{"compound": "MoS₂", "system": "two-dimensional (2D) nanosheet, -0.8% uniaxial strain in its plane, at right angles to a shortest lattice vector", "method": "hybrid DFT (HSE06)", "electron affinity [eV]": 4.1}
{"compound": "RuCoIrPtSi8", "space_group": "Pmm2", "system": "-1.2% biaxial strain in the (001) plane", "method": "PET-OMat-S (machine-learned potential)", "energy relative to the unstrained cell [meV/atom]": 2.689, "mean in-plane stress, positive in tension [GPa]": -2.352}